Simulation summary

Formula, Space group, experiment, Functional, Lattice constant a [Å], Cell parameter along the c axis [Å], Mass per unit volume [g/cm3], Average nearest-neighbour interatomic distance [Å]
NiBr₂, R3̄m, "a = 3.72, c = 18.34 Å (trigonal), density = 5.098 g/cm³ (300 K)", rev-vdW-DF2, 3.647, 18.18, 5.199, 2.533